clean amorphous InGaZnO4 surface, etch step *Zn + *OH + HF(g) → *Zn-F + H2O(g) (HF turning OH into H2O, with its F going to Zn; once the site has reacted with 1 HF), in-plane supercell area: 1.16 nm2; ωB97M-V//r²SCAN+rVV10 (remark: not checked against measurements; a barrierless path may exist; one patch of a glass that a learned potential made; other bonds change too; the saddle may be that of another motion); E_a,rev (from the adsorbed products): 1.41 eV; overall activation barrier including product desorption (maximum energy increase from any state to a subsequent one): 1.84 eV
iridium (Ir) in Fm-3m, no. 225, Na impurity; r2SCAN meta-GGA (remark: this method missed its lab check on differences between solutes); Q_vac (equilibrium, from the most stable site): 4.11 eV
an O vacancy holding one H in amorphous In-Ga oxide (In:Ga = 3:1), mean over sites; r2SCAN meta-GGA (remark: a learned potential made the glass; not checked against measurements; in r2SCAN it would probably ionise first at some sites); lowest E_b, metal-bound H → OH, single hop, charge +1: 1.15 eV; ΔE‡ of the lowest-barrier H hop among metals, defect charge +1: 1.63 eV
CH3NC(CH3)(O)NCH3(ads) → CH3NC(CH3)O(ads) + CH3N(ads) on Ni(111); rev-vdW-DF2 (remark: not checked against measurements); energy of reaction with all species adsorbed separately: -1.71 eV
Al(CH2CHCH2)Cl2 adsorbed on Al/Rh-terminated RhAl(110); rev-vdW-DF2; ΔZPE of adsorption: 0.01 eV; Bader net charge Q_ads: -0.09 e; adsorption-induced work function change at a coverage of one adsorbate per 1.01 nm²: 0.23 eV; highest-frequency harmonic mode of the adsorbate: 3076 cm^-1
CH adlayer on the Al/Sc-terminated Al3Sc(111) surface, periodic surface cell of 1.16 square nanometres; rev-vdW-DF2 (remark: not checked against measurements; the surface itself rearranges; may be far too high, as forms that rebuild the surface were set aside); E_f per adsorbate at 8.6 nm⁻² (average, referenced to CH4(g) and H2(g)): 1.18 eV; E_f per adsorbate at 9.5 nm⁻² (average, referenced to CH4(g) and H2(g)): 1.21 eV
isolated Ar⁰–Rh⁰ atom pair, best candidate found for the electronic ground state; scalar-relativistic r²SCAN; HOMO energy at 1.2 Å: -5.31 eV; HOMO energy at 1.3 Å: -5.16 eV; HOMO energy at 1.4 Å: -5.07 eV; HOMO energy at 1.5 Å: -4.99 eV; HOMO energy at 1.6 Å: -4.82 eV; HOMO energy at 1.8 Å: -4.51 eV
a Si dangling bond (backed by two Si and one O) near the interface of SiO2 on Si(001), 1.3 Å into the Si from interface 1; HISS (remark: one site in one model; the same calculation in HSE06 failed its lab check); Fermi energy relative to the Si VBM at which charge states +1 and 0 are equally stable: 0.40 eV
the aqueous equilibrium [Al(H2O)6]³⁺ + C2H3O2⁻ ⇌ [Al(C2H3O2)(H2O)5]²⁺ + H2O, ligand, in any protonation state: acetate; r²SCAN-D4/SMD//B3LYP-D4 with no outer waters (remark: the same calculation in ωB97M-V/SMD missed its lab check; the method's mean absolute error on like measurements is 8.8 log units); log₁₀ K_bind (25 °C): 14.4
coincidence interface of tetragonal MoSi2(110) with Ti(0001), surface cell ratio 4:9, misorientation 0.1°, Ti strain ε1 = 2.8%, ε2 = 2.5%; r2SCAN meta-GGA (remark: this method missed its lab check; an idealized interface); adhesion work: 3.98 J m⁻²
gaseous RuO⁺, doublet, cation of: ruthenium monoxide; ωB97X-D3(BJ) (remark: a ground state's spin is unsure); Ru partial atomic charge (Hirshfeld): 1.07 e; O partial atomic charge (Hirshfeld): -0.07 e; unpaired spin population on ruthenium from Hirshfeld analysis: 0.69; unpaired spin population on oxygen from Hirshfeld analysis: 0.31
gas-phase reaction e + MoF(OH) → OH⁺ + MoF + 2e; B2GP-PLYP-D3(BJ)//ωB97X-D3(BJ) (remark: not checked against measurements); thermochemical threshold at 0 K: 17.17 eV
amorphous SiO2 with 4.1 OH per nm², band of the skeletal bend at C bonded to two C and Si (mixed with the C-C stretch of CH bonded to two C; Si-C stretch of C bonded to two C and Si; one mode per cell) at the reacting site after the step O-H* + SiPh(OMe)3 → O-SiPh(OMe)2* + MeOH, 1.5 nm² cell; rev-vdW-DF2 (remark: not checked against measurements; one small patch, and a learned potential made the glass; the product may have lower forms); out-of-plane IR intensity per cell: 15 km/mol
gas-phase dissociation InCl(OMe)⁺ → In(OMe)⁺ + Cl; ωB97M-V//ωB97X-D3(BJ) (remark: not checked against measurements); 0 K dissociation energy: 2.49 eV
In-substituted wurtzite AlN (50% cation-site substitution), fully relaxed, single Al24In24N48 SQS; HSE06 hybrid DFT (remark: the same calculation in r2SCAN+rVV10 missed its lab check); piezoelectric coupling coefficient k_t^2: 5.3 %
HBr adsorbed on the clean In0.5Ga0.5As(110) surface, coverage 0.69 per nm², reacted: split into Br (on In) and H (on As), 1 Br-H bond opened; HSE06-D3//r²SCAN+rVV10 (remark: the same calculation in r2SCAN+rVV10 missed its lab check; the alloy is an ordered stand-in; other products may be lower); reaction energy for chemisorption from the gas, with reaction at the surface (negative = exothermic): -1.43 eV